Computed values

PBEsol ΔSCF on HSE06 geometries predicts that an O atom (bonded to 3 Ga at 1.79 to 1.94 Å; 1.0 Å into the β-Ga2O3 from the interface) in a stack of amorphous SiO2 on β-Ga2O3(010) (remark: atoms' shifts narrowly missed their lab check; one small model of the interface) has a core-level O 1s binding-energy shift (relative to the mean line inside the β-Ga2O3) of -0.57 eV, an initial-state part of the O 1s shift (relative to the mean line inside the β-Ga2O3) of -0.74 eV and a final-state (screening) part of the O 1s shift (relative to the mean line inside the β-Ga2O3) of 0.17 eV.

r²SCAN ΔSCF gives an O atom (neighbours Ga at 1.87 Å (which has 4 O), Ga at 1.87 Å (4 O), In at 2.11 Å (5 O); 2.53 Å from the defect) at an O vacancy holding one H (charge +1; as H on metal; the missing O was bonded to 3 In and 1 Ga; nearest metals In at 2.1 Å, In at 2.2 Å, Ga at 2.3 Å, In at 2.3 Å and Ga at 3.3 Å) in InGaZnO$_4$ in the amorphous state (remark: not checked against measurements; a learned potential made the glass; without the cell's charged background, about 0.2 eV higher per unit of positive charge) a core-level O 1s binding-energy shift (relative to its element's mean in the defect-free film) of 0.89 eV.

HSE06 ΔSCF on r²SCAN geometries gives a H interstitial in α-aluminium oxide (R-3c) (charge -1, atom: O with 4 Al at 1.84 to 2.16 Å, 3.5 Å from the defect) (remark: such values missed their lab check) a core-level O 1s binding-energy shift (relative to the perfect crystal) of -0.60 eV.

r²SCAN ΔSCF predicts that an O atom (of a hydroxyl; neighbours In at 2.15 Å (which has 6 O), In at 2.24 Å (5 O), In at 2.36 Å (6 O); H at 1.065 Å; 1.06 Å from the defect) at interstitial H (charge +1; as a hydroxyl; nearest metals In at 2.6 Å, In at 2.6 Å, In at 2.7 Å, In at 2.8 Å and In at 2.8 Å) in amorphous InZnO_x (In/Zn = 1/1) (remark: a learned potential made the glass; includes a lasting rearrangement of the glass; without the cell's charged background, about 0.2 eV higher per unit of positive charge) has a core-level O 1s binding-energy shift (relative to its element's mean in the defect-free film) of 1.07 eV.

r²SCAN ΔSCF predicts that an O atom (bonded to 4 Al at 1.87 to 2.01 Å; 3.8 Å into the amorphous Al2O3 from the electrode's outer plane) in a stack of amorphous Al2O3 between TaN(001) electrodes with 4.8 more O per nm² (remark: atoms' shifts narrowly missed their lab check; one small model of the interface; the stack has a lower, rebuilt form; the shift's zero is unsure by a few tenths of an eV) has a core-level O 1s binding-energy shift (relative to the mean line 3 to 5.5 Å from the metal in the amorphous Al2O3) of 1.42 eV.

r²SCAN ΔSCF predicts that an O atom (neighbours Zn at 1.96 Å (which has 3 O), Zn at 1.97 Å (4 O), In at 2.11 Å (5 O), In at 2.16 Å (5 O); 2.71 Å from the defect) at an O vacancy (charge 0; the missing O was bonded to 2 In and 2 Zn; nearest metals Zn at 1.7 Å, In at 1.8 Å, In at 2.0 Å, Zn at 2.4 Å and Zn at 3.1 Å) in amorphous In-Ga-Zn-O (In:Ga:Zn = 5:1:6) (remark: not checked against measurements; a learned potential made the glass) has a core-level O 1s binding-energy shift (relative to its element's mean in the defect-free film) of 0.87 eV.

HSE06 ΔSCF on r²SCAN geometries gives an O atom (neighbours Ga at 1.94 Å (which has 4 O), In at 2.14 Å (5 O), In at 2.16 Å (6 O), In at 2.25 Å (6 O); 3.78 Å from the defect) at interstitial H (charge -1; as H on metal; nearest metals In at 1.9 Å, Ga at 2.0 Å, Ga at 2.1 Å, Ga at 2.8 Å and Zn at 3.4 Å) in amorphous In-Ga-Zn oxide (In:Ga:Zn = 4:2:3) (remark: not checked against measurements; a learned potential made the glass; usually not the lowest form at this charge; without the cell's charged background, about 0.2 eV higher per unit of positive charge) a core-level O 1s binding-energy shift (relative to its element's mean in the defect-free film) of -0.35 eV.

PBEsol ΔSCF on r²SCAN+rVV10 geometries gives an O atom (in C4H11O2Si; bonded to H and Si; accepting an H bond from O, donating an H bond to O) of the adsorbed product of the step O-Si(nPr)(OMe)2* + H2O → O-Si(nPr)(OH)(OMe)* + MeOH (earlier: Si(nPr)(OMe)3 binds at O-H and loses OMe as MeOH) on OH-terminated α-cristobalite SiO$_2$(101) bearing 4.9 single Si–OH groups per square nanometer (adsorption density 0.61 nm⁻²) (remark: not checked against measurements; the product may have lower forms) a core-level O 1s binding-energy shift (relative to O bonded to 2 H in gaseous H2O) of -1.59 eV.

r²SCAN ΔSCF on r²SCAN+rVV10 geometries gives an O atom (in C5H11O2; bonded to H and C) of reacted tBuCOOH (turned into C5H11O2 (with H from the slab, on Si)) on H-terminated Si$_{0.5}$Ge$_{0.5}$(100)-(2×1) (one H per dimer atom) (adsorption density 0.82 nm⁻²) (remark: not checked against measurements; one random arrangement of the alloy; other products may be lower) a core-level O 1s binding-energy shift (relative to O bonded to H and C in gaseous tBuCOOH) of -2.38 eV, an initial-state part of the O 1s shift (relative to O bonded to H and C in gaseous tBuCOOH) of -0.51 eV and a final-state (screening) part of the O 1s shift (relative to O bonded to H and C in gaseous tBuCOOH) of -1.87 eV.

r²SCAN ΔSCF predicts that a Mg atom occupying a Ga lattice site in beta-gallia (C2/m) (charge -1, on the Ga site with 6 O at 1.94 to 2.07 Å, atom: O with 2 Ga at 1.81 to 1.90 Å and 1 Mg at 2.02 Å, 2.0 Å from the defect) (remark: such values missed their lab check) has a core-level O 1s binding-energy shift (relative to the same site in the perfect crystal) of -0.90 eV, a core-level O 1s binding-energy shift (relative to the mean over O's sites in the perfect crystal) of -1.12 eV, an initial-state part of the O 1s shift (relative to the same site in the perfect crystal) of -1.03 eV and a final-state (screening) part of the O 1s shift (relative to the same site in the perfect crystal) of 0.13 eV.

r²SCAN ΔSCF on r²SCAN+rVV10 geometries predicts that an O atom (in OS; bonded to S, and to Al and Ru of the surface) of reacted SOCl2 (split into OS (on Al and Ru) and 2 × Cl (on Al and Ru)) on pristine RuAl(110) (adsorption density 1.00 nm⁻²) (remark: not checked against measurements; other products may be lower) has a core-level O 1s binding-energy shift (relative to O bonded to S in gaseous SOCl2, after adding the adsorbate-free surface's work function) of -4.22 eV, an initial-state part of the O 1s shift (relative to O bonded to S in gaseous SOCl2, after adding the adsorbate-free surface's work function) of -0.48 eV and a final-state (screening) part of the O 1s shift (relative to O bonded to S in gaseous SOCl2, after adding the adsorbate-free surface's work function) of -3.74 eV.

r²SCAN ΔSCF predicts that an O atom (neighbours Ga at 1.86 Å (which has 5 O), Zn at 1.94 Å (4 O), Ga at 2.00 Å (5 O), Zn at 2.08 Å (4 O)) in amorphous In-Ga-Zn-O (In:Ga:Zn = 3:1:2) (quenched, defect-free, sample ID 2) (remark: not checked against measurements; a learned potential made the glass) has a core-level O 1s binding-energy shift (relative to its element's mean in the defect-free film) of 0.65 eV.

HSE06 ΔSCF on r²SCAN+rVV10 geometries gives an O atom (in Cl3MoO; bonded to Mo, and to Ti of the surface) of reacted MoOCl4 (split into Cl3MoO (on O and Ti) and Cl (on Ti)) on pristine (101) facet of anatase TiO$_2$ (adsorption density 0.86 nm⁻²) (remark: not checked against measurements; other products may be lower) a core-level O 1s binding-energy shift (relative to O bonded to Mo in gaseous MoOCl4) of -1.88 eV.

PBEsol ΔSCF on r²SCAN+rVV10 geometries predicts that an O atom (bonded to H and C, and to Hf of the surface) of intact adsorbed EtOH on a-HfO$_2$ with OH coverage of 6.7 nm⁻² (adsorption density 0.84 nm⁻²) (remark: not checked against measurements; one small patch, and a learned potential made the glass) has a core-level O 1s binding-energy shift (relative to O bonded to H and C in gaseous EtOH) of -0.83 eV.

r²SCAN ΔSCF on r²SCAN+rVV10 geometries predicts that an O atom (in C3NiO3; bonded to C; O-C 1.17 Å; one of 2 alike) of reacted Ni(CO)4 (split into C3NiO3 (on Al and Ni) and CO (on Ni)) on pristine NiAl(110) (adsorption density 1.08 nm⁻²) (remark: not checked against measurements; other products may be lower) has a core-level O 1s binding-energy shift (relative to O bonded to C in gaseous Ni(CO)4, after adding the adsorbate-free surface's work function) of -4.10 eV, an initial-state part of the O 1s shift (relative to O bonded to C in gaseous Ni(CO)4, after adding the adsorbate-free surface's work function) of -0.90 eV and a final-state (screening) part of the O 1s shift (relative to O bonded to C in gaseous Ni(CO)4, after adding the adsorbate-free surface's work function) of -3.20 eV.

r²SCAN ΔSCF on r²SCAN+rVV10 geometries predicts that an O atom (bonded to O, and to N of the surface) of intact adsorbed O2 on bare (0001) face of beta-Si$_3$N$_4$ (adsorption density 0.67 nm⁻²) (remark: not checked against measurements; the surface is metastable, as it has a lower form; at best metastable, as a reacted form is lower; less sure, as electrons probably drifted into a level that the hole pulls down) has a core-level O 1s binding-energy shift (relative to O bonded to 2 H in gaseous H2O) of -0.37 eV and a final-state (screening) part of the O 1s shift (relative to O bonded to 2 H in gaseous H2O) of -4.28 eV.

r²SCAN ΔSCF on r²SCAN+rVV10 geometries predicts that an O atom (in CH3O3S; bonded to S; accepting an H bond from O) of reacted MeSO3H (split into CH3O3S (on Zr) and H (on O)) on hydroxylated monoclinic ZrO2(-111), with 4.5 bridging OH per nm² (coverage 0.75 per nm²) (remark: not checked against measurements; other products may be lower) has a core-level O 1s binding-energy shift (relative to O bonded to S in gaseous MeSO3H) of -1.38 eV, an initial-state part of the O 1s shift (relative to O bonded to S in gaseous MeSO3H) of 0.13 eV and a final-state (screening) part of the O 1s shift (relative to O bonded to S in gaseous MeSO3H) of -1.51 eV.

PBEsol ΔSCF on HSE06 geometries predicts that an O atom (bonded to 2 Si at 1.67 Å and 1 Na at 2.37 Å; bonded to the added Na; 4.3 Å into the amorphous SiO2 from the interface) at interstitial Na (charge +1; 2.9 Å into the amorphous SiO2 from the interface) in a stack of layer of SiO$_2$ on top of Si$_3$N$_4$ (remark: atoms' shifts narrowly missed their lab check; one small model of the interface) has a core-level O 1s binding-energy shift (relative to the same atom without the defect) of 1.04 eV, an initial-state part of the O 1s shift (relative to the same atom without the defect) of 1.13 eV and a final-state (screening) part of the O 1s shift (relative to the same atom without the defect) of -0.09 eV.

LAK ΔSCF on r²SCAN geometries gives an O atom (neighbours Ga at 1.98 Å (which has 5 O), Ga at 2.04 Å (5 O), Zn at 2.11 Å (4 O), In at 2.15 Å (5 O); 2.53 Å from the defect) at an O vacancy holding one H (charge +1; as H on metal; the missing O was bonded to 1 In, 1 Ga and 1 Zn; nearest metals Zn at 1.7 Å, In at 2.1 Å, Ga at 2.5 Å, Ga at 3.0 Å and Zn at 3.6 Å) in amorphous In-Ga-Zn-O (In:Ga:Zn = 2:1:1) (remark: not checked against measurements; a learned potential made the glass; includes a lasting rearrangement of the glass; without the cell's charged background, about 0.2 eV higher per unit of positive charge) a core-level O 1s binding-energy shift (relative to its element's mean in the defect-free film) of 0.38 eV.

LAK ΔSCF on r²SCAN geometries predicts that an O atom (of a hydroxyl; neighbours Zn at 1.98 Å (which has 4 O), In at 2.06 Å (5 O); H at 0.985 Å; 0.99 Å from the defect) at interstitial H (charge +1; as a hydroxyl; nearest metals Zn at 2.3 Å, Ga at 2.5 Å, Zn at 2.5 Å, In at 2.6 Å and Zn at 2.9 Å) in amorphous In-Ga-Zn-O (In:Ga:Zn = 1:1:4) (remark: a learned potential made the glass; includes a lasting rearrangement of the glass; without the cell's charged background, about 0.2 eV higher per unit of positive charge) has a core-level O 1s binding-energy shift (relative to its element's mean in the defect-free film) of 1.15 eV.

PBEsol ΔSCF on r²SCAN geometries gives an O atom (bonded to 3 Hf at 2.00 to 2.08 Å; 3.1 Å from the defect's centre; 4.4 Å into the monoclinic HfO2(010) from the electrode's outer plane) at interstitial O (1.7 Å into the monoclinic HfO2(010) from the electrode's outer plane) in a stack of m-HfO$_2$(010) with TiN(001) top and bottom electrodes and 3.7 additional O atoms per nm² (remark: atoms' shifts narrowly missed their lab check; one small model of the interface; includes a wider rearrangement of the stack) a core-level O 1s binding-energy shift (relative to the same atom without the defect) of 0.28 eV, an initial-state part of the O 1s shift (relative to the same atom without the defect) of 0.18 eV and a final-state (screening) part of the O 1s shift (relative to the same atom without the defect) of 0.10 eV.

RPBE ΔSCF on r²SCAN+rVV10 geometries gives an O atom (bonded to H and C, and to W of the surface) of intact adsorbed EtCOOH on bare (110)-oriented tungsten surface (adsorption density 0.88 nm⁻²) (remark: not checked against measurements) a core-level O 1s binding-energy shift (relative to O bonded to H and C in gaseous EtCOOH, after adding the adsorbate-free surface's work function) of -1.90 eV.

r²SCAN ΔSCF on HSE06 geometries gives an O atom (bonded to 2 Al at 1.80 to 1.88 Å and 1 Zn at 1.90 Å; 2.8 Å from the defect's centre; 0.1 Å into the amorphous InGaZn4O7 from the interface) at C on O's site with added H (charge +4; spin moment 1 μB; 1.6 Å into the amorphous InGaZn4O7 from the interface) in a stack of a-Al$_2$O$_3$-coated a-InGaZn$_4$O$_7$ (remark: atoms' shifts narrowly missed their lab check; one small model of the interface; the mean of any spin-split line; includes a wider rearrangement of the stack; a lower structure may be missing) a core-level O 1s binding-energy shift (relative to the same atom without the defect) of 0.51 eV.

HSE06 ΔSCF on r²SCAN geometries predicts that an O atom (neighbours Zn at 1.94 Å (which has 4 O), Ga at 1.98 Å (5 O), Ga at 2.00 Å (5 O), In at 2.36 Å (6 O)) in amorphous In-Ga-Zn-O (In:Ga:Zn = 2:2:1) (quenched, defect-free, sample ID 4) (remark: not checked against measurements; a learned potential made the glass) has a core-level O 1s binding-energy shift (relative to its element's mean in the defect-free film) of 0.33 eV.